Simulation summary

Crystal & Case & Theory & Remark & Adsorption energy before reaction (negative if bound) [eV] & Reaction energy (from the separated reactants to the separated products) [eV] & Reaction energy (from the separated reactants to the adsorbed products, before desorption) [eV] & Desorption energy of the gaseous product [eV] \\
\hline
Si(100)-(2×1) with a monolayer of hydrogen (one H on every dimerized Si) & reaction Si-H* + SiH3(NSi2H6) → Si-NSi2H6* + SiH4 (ligand's swap with surface hydrogen), 1.18 nm² supercell & HSE06-D3(BJ)//r²SCAN+rVV10 & not checked against measurements & -0.64 & -0.34 & -0.58 & 0.24 \\